{"formula": "F at the Σ9 (221)[1-10] symmetric tilt grain boundary in fcc Rh", "case": "one solute atom per 0.87 nm²", "xc": "PBEsol", "remark": "the same calculation in r2SCAN missed its lab check", "lowest segregation energy, referenced to a substitutional site in bulk Rh (negative values favour segregation) [eV]": -1.27}